According to PBE0-D3(BJ)//ωB97X-D3(BJ), the reactant complex of the gas-phase protolysis ZnCl2 + CH3CH(CH3)OH → Zn(CH3CH(CH3)O)Cl + HCl (singlet) (remark: not checked against measurements) has a H_rel (298 K, separated reactants as zero) of -77.3 kJ mol⁻¹.
At the PBEsol on HSE06 geometries level, Zr on Si's site next to interstitial Li in alpha-quartz SiO2 (space group P3221) (charge 0, spin 1/2, about C2 symmetry, nucleus: Zr with 4 O at 1.95 to 2.08 Å, part of the defect and with the most spin) (remark: hardly checked against measurements for such a metal; the orbital term is left out, and may be large; the isotropic part lacks core polarization) shows a Zr-91 spin-dipolar hyperfine constant A_dip (A∥ = A_iso + 2A_dip) of 13.7 MHz.
At the ωB97M-V/SMD//B3LYP-D4 level, H3PO4-mediated Mo–O bond scission in the MoO3 model cluster MoO2(OH)-OMoO2OH in water (4 further explicit waters, etchant at 1 mol/L, an alternative to the lowest path found, a path on which the metal first binds the new group) (remark: this method missed its lab check; the metal has fewer neighbors than in many solids, so may react far more easily than its film; the metal may hold too few waters; ωB97M-V's barriers on metals are below measured ones; forms with a further bridge, which can be much lower, were left out) shows a Gibbs energy of activation at 25 °C taken as the largest increase from the reactants or any preceding minimum of 48.8 kJ mol⁻¹.
According to PBEsol, KNbO3 with the perovskite structure ((110) film at +2% biaxial strain, space group P1, pseudocubic axes a ≤ b, single domain at 0 K and fixed strain) (remark: the same calculation in r2SCAN+rVV10 missed its lab check; functionals give different space groups; the cell is polar, so this may be a frozen ferroelectric's response; one mode may be slightly unstable; r2SCAN+rVV10 missed a lab check of how strain shifts anatase's soft mode) has a field-induced polarization perpendicular to the film at 1 MV/cm, for the softer field polarity of 4.25 μC/cm² and an energy-storage density W at 1 MV/cm normal to the film in the softer sense of 2.20 J/cm³.
According to r2SCAN on HSE06 geometries, a pair made of zirconium substituting for aluminum and an aluminum-site vacancy in wurtzite aluminium nitride (charge -1, spin 1/2, about C1 symmetry, nucleus: N with 3 Al at 1.87 to 1.89 Å, with the most spin) has a ¹⁴N quadrupole coupling constant e²qQ/h of 5.15 MHz and a spin density integrated over the atom's Voronoi cell of 0.782 electrons.
At the DD-RSH-CAM level, silicon substituting for sulfur in zinc blende ZnS shows a d_min(Si–S), q = +4 of 2.24 Å, an off-center distance of the Si dopant, charge state +4 of 2.02 Å, a d_min(Si–S), q = +2 of 2.27 Å, an off-center distance of the Si dopant, charge state +2 of 1.47 Å, a d_min(Si–Zn), q = +1 of 2.57 Å and an off-center distance of the Si dopant, charge state +1 of 0.01 Å.
At the r2SCAN+rVV10 level, the reaction Si-C + HBr → Si-Br + H-C of one molecule with one Si-C bond in organosilicate glass (SiCOH) with CH2 as a quarter of its bridges (modelled as Si32C16O48H32) (at one 1.87 Å bond picked for a low product, with the attacked Si bonded to 2 O and 2 C, and the leaving C to 2 H and 2 Si at angles of 103°, 114° and 116° to the bond, with the molecule beside it, before it reacts) (remark: the glass is a bond-switching model) shows an interatomic distance from the attacked Si center to the leaving-group C of 1.86 Å, an interatomic distance from the attacked Si center to the Br of the reacting molecule of 4.09 Å, a separation of the migrating hydrogen from the molecule-derived bromine of 1.44 Å and a d(C_leaving–H_transferred) of 4.43 Å.
At the binary-encounter-Bethe (BEB) theory on Hartree-Fock orbitals with an ωB97M-V threshold level, gaseous AsMe2(OSiMe3) (name: dimethyl(trimethylsiloxy)arsine) (remark: this method missed its lab check) shows a maximum total EI cross section of 22.4 Å².
According to rev-vdW-DF2, an ordered monolayer of the alkyne C6H10 (R-C≡CH → RCC* + ½ H2, R = butyl) on bare Ag(111) (3.97 molecules per nm², 2 per cell) (remark: this kind of calculation missed its lab check; such changes were mostly too negative) has a work function shift ΔΦ on coating of -1.47 eV.
According to B3LYP-D4/C-PCM with 12 explicit outer waters, the aqueous [WF4(OH)2]²⁻ ion (octahedral, triplet) has a mean length of the W–F bonds of 2.046 Å, an average W–OH bond length of 1.975 Å, a number of solute–outer water hydrogen bonds with the solute as donor of 2 and a number of HOH···solute hydrogen bonds from the outer waters of 9.
At the RPBE//r2SCAN+rVV10 level, the reaction N-H* + SiH2(NEt2)2 → N-SiH2(NEt2)* + HNEt2 (first ligand exchange) on 2×1-reconstructed silicon (100) surface with each dimer capped by one NH2 and one H, every NH2 at the same end along the row (1.18 nm² cell) (remark: not checked against measurements) shows an E_ads before reaction (negative = bound) of 0.37 eV, an energy of reaction ΔE_r (reactants and products both separated) of 0.64 eV and a reaction energy from separated reactants to separated products at the most favorable site found of 0.13 eV.
At the DD-PBE0 level, interstitial oxygen in amorphous indium gallium zinc oxide (In:Ga:Zn = 4:1:1) (at a site where it rests at charge 0 as a peroxide ion, with O bonded to Zn at 2.01 Å, In at 2.21 Å, In at 2.65 Å, and O bonded to In at 2.20 Å, In at 2.26 Å) (remark: a learned potential made the glass; not checked against measurements, and a related check on crystals missed; a single hole may be bound too weakly; one site in one model; includes a lasting rearrangement of the glass) shows an E_CBM - E(0/-1) of 0.21 eV and an E_CBM - E(-1/-2) of 1.28 eV.
According to r²SCAN, Cu diffusion along the Σ13 (31-40)[0001] symmetric tilt grain boundary in hcp Ru (remark: this method missed its lab check) has a sum of migration energy along [0001] and any defect formation energy of 2.78 eV, a sum of migration energy along [5-720] and any defect formation energy of 2.94 eV, a minimum activation energy over directions, referenced to bulk diffusion of -1.96 eV and a segregation-corrected activation energy difference, Q_gb + E_seg − Q_bulk (easiest direction) of -2.68 eV.
According to RPBE at r2SCAN's lattice, a pair made of titanium substituting for zirconium and interstitial oxygen in monoclinic zirconium(IV) oxide (charge +1, C1 symmetry, local vibrational mode: the only one, mainly a stretch of O-O) (remark: its lab check passed, but had no case like this) has a harmonic vibrational frequency of 941 cm⁻¹.
At the HISS level, Zn on Hf's site near the interface of amorphous HfO2 on amorphous InGa3Zn2O8 (1.7 Å into the amorphous HfO2 from interface 1, at a site bonded to 6 O) (remark: one site in one model; involves a charge at which the stack's own anions bond to each other; not converged with the cell's size; the same calculation in HSE06 missed its lab check) shows an effective correlation energy U (negative for negative-U behavior), charge state -1 of -0.99 eV.
At the r2SCAN+rVV10 level, a shorted capacitor of wurtzite Al0.67Sc0.33N (0001) between Mo(110) electrodes (8 cation planes thick, ordered alloy with zigzag chains of the rarer cation, bcc Mo strained to fit the film, abrupt single-domain model, with Pt in place of the metal of the electrode's first plane at its top interface, polarized away from the top interface) (remark: not checked against measurements; an electrode reconstructed) shows a zero-field P_z of the mid-film structure (layered hexagonal reference) of 102.8 μC/cm², a D-field in the middle of the film of 101.2 μC/cm² and a mid-film strain along the film normal, referenced to bulk with identical in-plane lattice constants of -0.3 %.
According to r2SCAN+rVV10//rev-vdW-DF2, CCHN(ads) → CHC(ads) + N(ads) on CoSi2(110) with mixed Co/Si termination (remark: not checked against measurements) has a surface reaction energy ΔE, each adsorbate in its own cell of 0.46 eV.
According to harmonic transition-state theory on rev-vdW-DF2, the reaction RuCl2(CO)3* + H* → RuCl(CO)3* + HCl* on Ru/Si-terminated CsCl-type RuSi(110) precovered with 10.3 H per nm² (0.97 nm² cell) (remark: this method missed its lab check on clean surfaces' barriers; an adsorbed state may be short-lived; may be too fast, as any rise to the separated fragments isn't counted) has a log10 of the forward rate constant in s⁻¹ at 200 °C, per site at unit coverages of -0.9, a log10 of the forward rate constant in s⁻¹ at 300 °C, per site at unit coverages of 1.6 and a log10 of the forward rate constant in s⁻¹ at 400 °C, per site at unit coverages of 3.4.
According to HISS, an interstitial H atom near the interface of a HfO2 layer on Si(001) (0.1 Å into the amorphous HfO2 from interface 2, the lower (001) face of Si against HfO2, bonded to 2 Si at charge +1, bonded to 1 Si at charge -1) (remark: one site in one model; the same calculation in HSE06 missed its lab check) has a Fermi energy relative to the Si VBM at which charge states +1 and -1 are equally stable of 0.65 eV.
According to r2SCAN+rVV10//rev-vdW-DF2, the reaction Mo(NH2)(CO)4* → Mo(NH2)(CO)3* + CO* on Mo/N-terminated β-Mo2N(001) (remark: this method puts whole depositions too far uphill; a ligand is bound by another atom than usual) has a surface reaction energy ΔE, each adsorbate in its own cell of 0.12 eV.
At the harmonic transition-state theory on RPBE//rev-vdW-DF2 level, the reaction Si2H6* → 2 SiH3* on Co/Si-terminated CoSi(100) precovered with 1.3 iPr-amd per nm² (1.56 nm² cell, iPr-amd: N,N'-diisopropylacetamidinate) (remark: the barrier may be too high, as the path starts above the reactants' lowest state) shows a log10 of the reverse rate constant in s⁻¹ at 300 °C, per site at unit coverages of -3.4 and a log10 of the probability of reaction per impinging gas molecule at 300 °C, provided the layer does not block it of -8.6.
According to PBEsol on r2SCAN geometries, F on N's site at the coherent twin boundary through the cations on (111) in ZrN (space group Fm-3m) (remark: not checked against measurements; the reference site may not be converged) has a segregation energy at the site closest to the fault plane (negative = bound) of 0.033 eV and a ΔE_seg (most favorable site near the fault, negative = segregation favored) of 0.033 eV.
At the r2SCAN-D4//ωB97X-D3(BJ) level, the gas-phase reaction Hf(MeCp)2(CH3)2 + HOSiH2OSiH2OH → Hf(OSiH2OSiH2OH)(MeCp)2(CH3) + CH4 (path: direct proton transfer from the second OH; second reactant: a molecular model of a pair of neighbouring silanols; surface modeled: silica) (remark: not checked against measurements) shows an enthalpy of the singlet transition state for step 2 of 2 relative to the separated reactants at 298 K of -135.2 kJ mol⁻¹.
According to TASK on r2SCAN geometries, the R3m phase of InGaZnO4 with yttrium impurities occupying 6.25% of the indium lattice sites (7.7×10²⁰ per cm³) (crystal with Ga and Zn in separate layers, periodic array of neutral dopants, at the undoped r2SCAN lattice, no spin-orbit coupling) (remark: not checked against measurements) has a conduction band velocity renormalization v/v_undoped at the nominal Fermi level for one electron per dopant (corrected for Brillouin-zone folding) of 1.01, a Bloch character of the unfolded conduction band at the filling level for one electron per dopant atom of 97 %, a fraction of conduction-band weight on yttrium at the level one electron per dopant would fill to of 0.3 % and a site-projected conduction-band weight (replaced atom, before doping, at the level reached with one electron per dopant) of 1.7 %.